According to DFT (PBE), Si substituting for P in CsH2PO4 in P21/m (1 in 4) has a net spin magnetization integrated over the cell of 1 μ_B and a largest atomic spin magnetic moment of 0.126 μ_B.
According to DFT (PBE), neutral Ge_P in chalcopyrite zinc germanium phosphide in I4̄2d (supercell size: 32 atoms) (remark: doubtful) has a net spin magnetization integrated over the cell of 0.186 μ_B and a largest atomic spin magnetic moment of 0.023 μ_B.
According to PBEsol0, Sb_S (site 2 of 3) in Mg₇S₆Se in Imm2 (doped with 8.33% antimony) (remark: doubtful: the k-mesh, or the interpolation on it, may be too coarse) has a net spin magnetization integrated over the cell of 0.500 μ_B and a largest atomic spin magnetic moment of 0.163 μ_B.
According to HSE06 hybrid DFT, neutral V_Al in Ga₂AlSb₃ in I4̄m2 (biaxial ε∥ = -1% on (001), 30 atoms/cell) (remark: doubtful: the k-mesh, or the interpolation on it, may be too coarse) has a net spin magnetization integrated over the cell of 2.991 μ_B and a largest atomic spin magnetic moment of 0.181 μ_B.
According to RPBE, Cl_O (next to 1 Ti and 2 Zr) in ordered Zr₀.₅Ti₀.₅O₂ in Pmc2₁ (1 of 16 replaced) has a net spin magnetization integrated over the cell of 1 μ_B and a largest atomic spin magnetic moment of 0.401 μ_B.
At the DFT (PBEsol) level, Cd substituting for Al (site 1 of 2) in ScInAl2O6 in R3 (1 in 8) (remark: doubtful) shows a net spin magnetization integrated over the cell of 1 μ_B.
According to DFT-LDA, neutral Geᵢ in β-germanium nitride (supercell size: 28 atoms) (remark: doubtful) has a net spin magnetization integrated over the cell of 0.387 μ_B and a largest atomic spin magnetic moment of 0.136 μ_B.
According to DFT (PBEsol), neutral V_As (next to 6 Ag and 3 Ca) in CaAgAs in P31m (supercell size: 27 atoms) (remark: doubtful) has a net spin magnetization integrated over the cell of 0.001 μ_B and a largest atomic spin magnetic moment of 0.000 μ_B.
At the DFT (PBE) level, Si substituting for Ga in In5GaP5Sb in P3m1 (1 in 4) (remark: doubtful: the moment doesn't fit the electron count, so bands are partly filled on this k-mesh) shows a net spin magnetization integrated over the cell of 0.817 μ_B and a largest atomic spin magnetic moment of 0.076 μ_B.
According to DFT (PBEsol), neutral V_Sn in TiSnO₄ in Pmn2₁ (supercell size: 24 atoms) has a net spin magnetization integrated over the cell of 3.937 μ_B and a largest atomic spin magnetic moment of 0.547 μ_B.
At the DFT (PBE) level, neutral V_Ti in Ba₂TiO₄ (barium orthotitanate) in I4/mmm (supercell size: 35 atoms) shows a net spin magnetization integrated over the cell of 4.001 μ_B and a largest atomic spin magnetic moment of 0.492 μ_B.
At the DFT (PBE) level, S_I in Sr₂H₃I in P3̄m1 (1 of 4 replaced) (remark: doubtful: the moment doesn't fit the electron count, so bands are partly filled on this k-mesh) shows a net spin magnetization integrated over the cell of 0.554 μ_B and a largest atomic spin magnetic moment of 0.038 μ_B.
According to r2SCAN meta-GGA, C_N in layered hexagonal aluminum nitride in P6₃/mmc (1 of 24 replaced) has a net spin magnetization integrated over the cell of 0.998 μ_B and a largest atomic spin magnetic moment of 0.294 μ_B.
According to optB88-vdW, neutral V_La in LaSi₂TaO₈ in I4̄m2 (supercell size: 48 atoms) has a net spin magnetization integrated over the cell of 3.001 μ_B and a largest atomic spin magnetic moment of 0.230 μ_B.
At the DFT (PBEsol) level, Al substituting for Ge (site 2 of 2) in Ge2SiN4 in P21/m (1 in 8) (remark: doubtful) shows a net spin magnetization integrated over the cell of 0.487 μ_B and a largest atomic spin magnetic moment of 0.127 μ_B.
At the DFT (PBE) level, substitutional vanadium on the Cd site (site 1 of 4) in ordered CdSe₀.₂₅Te₀.₇₅ in R3m (doped with 6.25% vanadium) (remark: doubtful: the moment doesn't fit the electron count, so bands are partly filled on this k-mesh) shows a net spin magnetization integrated over the cell of 2.829 μ_B and a largest atomic spin magnetic moment of 2.373 μ_B.